r2SCAN+rVV10 predicts that zinc and molybdenum co-doped GaN, hexagonal BN-like polymorph with planarity enforced, 37.5% and 12.5% of cation sites respectively (zero stress, one Ga24Zn18Mo6N48 special quasirandom structure (SQS)) (remark: an electronic state is unsure) has a mean Ga charge state from Bader partitioning, positive for electron loss of 1.68 e, a mean Zn charge state from Bader partitioning, positive for electron loss of 1.14 e, a mean Mo charge state from Bader partitioning, positive for electron loss of 2.19 e and a mean N charge state from Bader partitioning, positive for electron loss of -1.54 e.
r2SCAN+rVV10 gives calcium and tin co-doped GaN, hexagonal BN-like polymorph with planarity enforced, 8.33% and 8.33% of cation sites respectively (zero stress, one Ga40Ca4Sn4N48 special quasirandom structure (SQS)) a mean Ga charge state from Bader partitioning, positive for electron loss of 1.68 e, a mean Ca charge state from Bader partitioning, positive for electron loss of 1.43 e, a mean Sn charge state from Bader partitioning, positive for electron loss of 2.14 e and a mean N charge state from Bader partitioning, positive for electron loss of -1.70 e.
r2SCAN+rVV10 predicts that zinc and tungsten co-doped GaN, hexagonal BN-like polymorph with planarity enforced, 6.25% and 2.08% of cation sites respectively (zero stress, one Ga44Zn3WN48 special quasirandom structure (SQS)) has a mean Ga charge state from Bader partitioning, positive for electron loss of 1.70 e, a mean Zn charge state from Bader partitioning, positive for electron loss of 1.14 e, a mean W charge state from Bader partitioning, positive for electron loss of 2.53 e and a mean N charge state from Bader partitioning, positive for electron loss of -1.69 e.